DFT results

amorphous InGaZnO4, In atom (neighbours O at 2.10, 2.11, 2.24 and 2.42 Å; nearest metal Zn at 2.99 Å; 2.18 Å from the defect) with the most spin in its sphere at an O vacancy (charge +1; the missing O was bonded to 2 In, 1 Ga and 1 Zn; nearest metals Zn at 2.2 Å, In at 2.2 Å, In at 2.4 Å, Ga at 2.8 Å and Zn at 3.2 Å) | HSE06 on r²SCAN geometries (remark: not checked against measurements; a learned potential made the glass; it may ionize in a larger cell; this method's Ga and In couplings were 30 to 70% too small in two measured radicals; the isotropic part lacks core polarization; this form is never the stable one in HSE06) | isotropic ¹¹⁵In hyperfine coupling 3538 MHz | principal ¹¹⁵In hyperfine value (smallest in size) 3472 MHz | principal ¹¹⁵In hyperfine value (middle in size) 3475 MHz | principal ¹¹⁵In hyperfine value (largest in size) 3666 MHz